Computed values

compound	space group	case	theory	computed E_gap [eV]
Hf4MnFe3 intermetallic	P4/mmm	at 8 GPa	PBEsol+DMFT	0.00
AgNCO	R3m	on the lattice of NaNCO	GW (G0W0 from r²SCAN)	3.89
PdScNS	P4/mmm	on the lattice of ScNiNS	r²SCAN+SOC	0.00
Al2In4N5As	P3m1	on the lattice of In4Ga2N5As	HSE06	0.00
SnTlSbBr6	P312	-	PBEsol	1.79
iron indium nitride Fe6In2N	Fm-3m	-	HSE06	0.00
SnCdAg2S2Se2	Fmm2	-	B3PW91	1.20
Ti10ON	P-1	+2% uniaxial strain along [001], other dimensions held	r2SCAN	0.00